Computed values

* monoclinic Pb3Sn2Se6 [C2], on the lattice of Sn2Ge3Se6: HSE03 mean density of states in a window of roughly ±0.4 eV centred on E_F 0.207 states/eV per atom
* rhombohedral CdSbAs [R3m]: r²SCAN mean density of states in a window of roughly ±0.4 eV centred on E_F 0.379 states/eV per atom, highest phonon frequency at q = 0 for the cell used in the calculation 167.2 cm⁻¹
* tetragonal PbMn3 [P4mm], on the lattice of Mn3Sn: GGA-PBEsol mean density of states in a window of roughly ±0.4 eV centred on E_F 0.903 states/eV per atom, highest phonon frequency at q = 0 for the cell used in the calculation 277.3 cm⁻¹, largest local spin magnetic moment μ_spin 2.710 Bohr magnetons
* trigonal Mo3TiS5Te3 [P3m1]: LDA mean density of states in a window of roughly ±0.4 eV centred on E_F 0.312 states/eV per atom
* tetragonal Cu2PtNi5Co4 [I4/mmm]: r²SCAN mean density of states in a window of roughly ±0.4 eV centred on E_F 0.795 states/eV per atom, spin polarization near the Fermi level -64.50 %, highest phonon frequency at q = 0 for the cell used in the calculation 282.6 cm⁻¹, largest local spin magnetic moment μ_spin 2.031 Bohr magnetons, enthalpy of mixing ΔH_mix from the P4/mmm end members Co2Pt3Cu and Co2Ni3Cu 1.062 meV/atom
* tetragonal Al2PdNi3Mg2 [I4mm]: HSE mean density of states in a window of roughly ±0.4 eV centred on E_F 0.354 states/eV per atom, highest phonon frequency at q = 0 for the cell used in the calculation 353.0 cm⁻¹, enthalpy of mixing ΔH_mix from the P4/mmm end members MgNi2Al and MgPd2Al 11.13 meV/atom
* orthorhombic Al3In2MgY3La3 [Imm2]: HSE mean density of states in a window of roughly ±0.4 eV centred on E_F 0.398 states/eV per atom, Hill-averaged shear modulus G_H 34.32 GPa, isotropic Young's modulus in the Voigt–Reuss–Hill (VRH) scheme 85.21 GPa, highest phonon frequency at q = 0 for the cell used in the calculation 228.4 cm⁻¹, Poisson's ratio (Voigt–Reuss–Hill average) 0.241, longitudinal sound velocity v_l (polycrystalline) 4.396 km/s
* orthorhombic Cu3SbTe2S2 [Cmm2]: HISS mean density of states in a window of roughly ±0.4 eV centred on E_F 0.105 states/eV per atom, highest phonon frequency at q = 0 for the cell used in the calculation 314.6 cm⁻¹
* trigonal TiTa3C2 [P-3m1]: GGA-PBEsol mean density of states in a window of roughly ±0.4 eV centred on E_F 0.582 states/eV per atom, highest phonon frequency at q = 0 for the cell used in the calculation 705.4 cm⁻¹, enthalpy of mixing ΔH_mix from the P-3m1 end members Ti2C and Ta2C 1.123 meV/atom
* rhombohedral BiFeLa3 [R3m]: MS-B86bl mean density of states in a window of roughly ±0.4 eV centred on E_F 0.754 states/eV per atom
* tetragonal ordered Hf3Mo0.5W0.5Co2 [I4/mmm]: r²SCAN mean density of states in a window of roughly ±0.4 eV centred on E_F 0.801 states/eV per atom
* VW [R-3m], 4 + 4 superlattice: r²SCAN mean density of states in a window of roughly ±0.4 eV centred on E_F 0.875 states/eV per atom
* LuWO4 [P2/c], +2.4% biaxial strain in the (010) plane: r²SCAN mean density of states in a window of roughly ±0.4 eV centred on E_F 0.436 states/eV per atom, strain energy 12.06 meV/atom, mean in-plane normal stress in the tension-positive convention 6.704 GPa
* Sc4AsS3 [I4/mmm]: r²SCAN mean density of states in a window of roughly ±0.4 eV centred on E_F 0.470 states/eV per atom
* monoclinic Rh2Ir2Fe [Cm]: SOGGA (remark: not the ground state) mean density of states in a window of roughly ±0.4 eV centred on E_F 1.107 states/eV per atom, spin polarization near the Fermi level 2.73 %, largest local spin magnetic moment μ_spin 2.486 Bohr magnetons, enthalpy of mixing ΔH_mix from the I4/m end members FeIr4 and FeRh4 -15.46 meV/atom
* cubic CrNb3C4 [Pm-3m]: HISS mean density of states in a window of roughly ±0.4 eV centred on E_F 0.214 states/eV per atom, spin polarization near the Fermi level -20.42 %, highest phonon frequency at q = 0 for the cell used in the calculation 645.7 cm⁻¹, largest local spin magnetic moment μ_spin 2.551 Bohr magnetons
* monoclinic PbZnAsSb [Cc]: SG4 mean density of states in a window of roughly ±0.4 eV centred on E_F 0.166 states/eV per atom
* Sn2Cd4SeTe5 [P3m1]: HISS (remark: doubtful) mean density of states in a window of roughly ±0.4 eV centred on E_F 0.122 states/eV per atom
* Ta2ZrN3 [Ima2], on the lattice of Ta2NbN3: OFR2 mean density of states in a window of roughly ±0.4 eV centred on E_F 0.246 states/eV per atom
* LaTaTe4 [Cmc21]: SG4 (remark: doubtful: it relaxed to a cell whose proportions differ from the given one's by over 8%) mean density of states in a window of roughly ±0.4 eV centred on E_F 0.461 states/eV per atom
* tetragonal PtNb [P4/mmm]: GGA-PBEsol mean density of states in a window of roughly ±0.4 eV centred on E_F 0.617 states/eV per atom
* tetragonal TiYGe [P4/nmm]: r2SCAN+SOC mean density of states in a window of roughly ±0.4 eV centred on E_F 0.922 states/eV per atom
* trigonal Hg5SnSe5Te [P3m1]: WC mean density of states in a window of roughly ±0.4 eV centred on E_F 0.337 states/eV per atom
* cubic Laves phase Co2Ti: vdW-DF-cx mean density of states in a window of roughly ±0.4 eV centred on E_F 1.424 states/eV per atom